Simulation summary

Au substituting for Cu at the Σ5 (310)[001] symmetric tilt grain boundary in fcc Cu, one Au atom per 0.20 nm² of boundary, pulled along its normal at 0 K with the lateral lattice held, 40-site bicrystal 3.6 Å across at its narrowest with boundaries 12 Å apart, strain counted from the clean bicrystal's length, tension positive; r²SCAN; σ_n at ε = 18% 16.9 GPa; σ_n at ε = 18.75% 17.0 GPa
perfect crystal of hcp Ru, minimal cell that admits no slip, under tension along the (30-31) plane normal at 0 K, no transverse strain or shear, positive stress means tension; PBEsol; σ_n at ε = 0% 0.1 GPa; σ_n at ε = 3% 16.9 GPa; σ_n at ε = 6% 29.6 GPa; σ_n at ε = 9% 38.8 GPa; σ_n at ε = 12% 45.3 GPa; σ_n at ε = 15% 49.5 GPa
Σ11 (113)[1-10] symmetric tilt grain boundary in fluorite NiSi2, tension ⊥ GB, T = 0 K, fixed lateral cell, 42-site bicrystal, min. width 3.8 Å, GB–GB distance 12 Å, E_cut 450 eV, ε vs. clean bicrystal length, tension > 0; r²SCAN; σ_n at ε = 15% 16.2 GPa; σ_n at ε = 18% 18.5 GPa; σ_n at ε = 21% 16.5 GPa
Tl on Au sites at the Σ9 (221)[1-10] STGB in fcc Au, 76-site bicrystal, 5.8 Å wide at its narrowest, GBs every 13 Å, one Tl atom per 0.51 nm² of GB, strained along the GB normal at 0 K with lateral lattice constants fixed, ε = 0 at the pristine bicrystal length, positive = tensile; r²SCAN (remark: not fully relaxed; a rearranged structure's, as it has already given way in part); σ_n at ε = 18% 4.5 GPa